{"compound": "hexagonal VSTe", "space_group": "P-6m2", "method": "rVV10", "elastic constant C13 [GPa]": 17.27, "elastic constant C33 [GPa]": 51.56, "elastic constant C44 [GPa]": 11.87, "largest spin moment on one atom [μB]": 0.928, "Poisson's ratio (Hill average)": 0.342}
{"compound": "BaPd2Zn", "space_group": "R-3m", "method": "GGA-PBEsol", "elastic constant C13 [GPa]": 26.18, "elastic constant C33 [GPa]": 88.56, "elastic constant C44 [GPa]": 13.19, "Drude plasma energy (mean over directions) [eV]": 4.692, "Drude plasma energy (in the basal plane) [eV]": 5.247, "resistivity times mean free path, ρλ (mean over directions) [10⁻¹⁶ Ω m²]": 16.31}
{"compound": "trigonal SnSi5C6", "space_group": "P3m1", "method": "GGA-PBEsol", "elastic constant C13 [GPa]": 60.29, "elastic constant C33 [GPa]": 502.4, "elastic constant C44 [GPa]": 127.9, "Poisson's ratio (Hill average)": 0.192, "Vickers hardness (empirical estimate) [GPa]": 23.61, "longitudinal speed of sound in a polycrystal [km/s]": 10.02}
{"compound": "trigonal Zr3S2Se4", "space_group": "P3m1", "method": "rVV10", "elastic constant C13 [GPa]": 11.69, "elastic constant C33 [GPa]": 43.50, "elastic constant C44 [GPa]": 10.55, "Poisson's ratio (Hill average)": 0.242}
{"compound": "KIrSe2", "space_group": "R3m", "method": "rev-vdW-DF2", "elastic constant C13 [GPa]": 33.81, "elastic constant C33 [GPa]": 74.64, "elastic constant C44 [GPa]": 25.73, "Poisson's ratio (Hill average)": 0.275, "longitudinal speed of sound in a polycrystal [km/s]": 3.826, "transverse speed of sound in a polycrystal [km/s]": 2.131}
{"compound": "PbMgSeTe", "space_group": "R3m", "method": "GGA-PBEsol", "elastic constant C13 [GPa]": 38.64, "elastic constant C33 [GPa]": 79.58, "elastic constant C44 [GPa]": 33.27, "Poisson's ratio (Hill average)": 0.284, "longitudinal speed of sound in a polycrystal [km/s]": 3.583, "transverse speed of sound in a polycrystal [km/s]": 1.969}
{"compound": "tetragonal TiPt2Ag", "space_group": "I4/mmm", "method": "GGA-PBEsol", "elastic constant C13 [GPa]": 181.3, "elastic constant C33 [GPa]": 317.9, "elastic constant C44 [GPa]": 118.8, "Drude plasma energy (mean over directions) [eV]": 4.565, "Drude plasma energy (in the basal plane) [eV]": 4.023, "Drude plasma energy (along c) [eV]": 5.491}
{"compound": "BaRh2Zn", "space_group": "R-3m", "method": "GGA-PBEsol", "elastic constant C13 [GPa]": 22.70, "elastic constant C33 [GPa]": 114.0, "elastic constant C44 [GPa]": 9.75, "Drude plasma energy (mean over directions) [eV]": 2.030, "Drude plasma energy (in the basal plane) [eV]": 2.333, "resistivity times mean free path, ρλ (mean over directions) [10⁻¹⁶ Ω m²]": 30.69}
{"compound": "tetragonal cadmium silicon arsenide", "space_group": "P-4m2", "method": "vdW-DF2", "elastic constant C13 [GPa]": 32.74, "elastic constant C33 [GPa]": 73.58, "elastic constant C44 [GPa]": 26.13, "Poisson's ratio (Hill average)": 0.321, "longitudinal speed of sound in a polycrystal [km/s]": 3.914, "transverse speed of sound in a polycrystal [km/s]": 2.011}
{"compound": "hexagonal LaSc3", "space_group": "P-6m2", "method": "HSE", "elastic constant C13 [GPa]": 22.82, "elastic constant C33 [GPa]": 82.26, "elastic constant C44 [GPa]": 25.61, "Poisson's ratio (Hill average)": 0.287, "longitudinal speed of sound in a polycrystal [km/s]": 4.313, "transverse speed of sound in a polycrystal [km/s]": 2.359}
{"compound": "tetragonal Ta2RuNiSn2", "space_group": "I-42d", "method": "GGA-PBEsol", "elastic constant C13 [GPa]": 120.8, "elastic constant C33 [GPa]": 279.0, "elastic constant C44 [GPa]": 76.85, "Poisson's ratio (Hill average)": 0.305, "longitudinal speed of sound in a polycrystal [km/s]": 4.930, "transverse speed of sound in a polycrystal [km/s]": 2.609}
{"compound": "NaGeP", "space_group": "P3m1", "method": "GGA-PBEsol", "elastic constant C13 [GPa]": 15.98, "elastic constant C33 [GPa]": 61.45, "elastic constant C44 [GPa]": 15.32, "Poisson's ratio (Hill average)": 0.239, "longitudinal speed of sound in a polycrystal [km/s]": 4.857, "transverse speed of sound in a polycrystal [km/s]": 2.845}
{"compound": "tetragonal YCoSi", "space_group": "P4/nmm", "method": "GGA-PBEsol", "elastic constant C13 [GPa]": 84.75, "elastic constant C33 [GPa]": 108.1, "elastic constant C44 [GPa]": 63.86, "largest spin moment on one atom [μB]": 0.037, "Poisson's ratio (Hill average)": 0.273, "longitudinal speed of sound in a polycrystal [km/s]": 5.481}
{"compound": "tetragonal Ti2ZnAl", "space_group": "I4/mmm", "method": "HSE", "elastic constant C13 [GPa]": 102.4, "elastic constant C33 [GPa]": 149.3, "elastic constant C44 [GPa]": 113.0, "Poisson's ratio (Hill average)": 0.315, "longitudinal speed of sound in a polycrystal [km/s]": 6.069, "transverse speed of sound in a polycrystal [km/s]": 3.152}
{"compound": "Lu2NO", "space_group": "R-3m", "method": "GGA-PBEsol", "elastic constant C13 [GPa]": 109.3, "elastic constant C33 [GPa]": 316.0, "elastic constant C44 [GPa]": 140.6, "Drude plasma energy (mean over directions) [eV]": 6.240, "Drude plasma energy (in the basal plane) [eV]": 6.471, "Drude plasma energy (along c) [eV]": 5.751}
{"compound": "trigonal CoNiSn2", "space_group": "P-3m1", "method": "GGA-PBEsol", "elastic constant C13 [GPa]": 99.82, "elastic constant C33 [GPa]": 216.3, "elastic constant C44 [GPa]": 94.77, "Drude plasma energy (mean over directions) [eV]": 5.975, "Drude plasma energy (in the basal plane) [eV]": 6.605, "Drude plasma energy (along c) [eV]": 4.453}